Computed values

crystal  system  functional  shortest Nb–S bond length, q = -2 [Å]  displacement of Nb from the lattice site in charge state -2 [Å]  shortest Nb–S bond length, q = -4 [Å]  displacement of Nb from the lattice site in charge state -4 [Å]
stibnite (antimony trisulfide)  Nb on the Sb site, 4c Wyckoff site, 5 S neighbors, mean distance 2.70 Å  r2SCAN+rVV10  2.41  0.20  2.44  0.29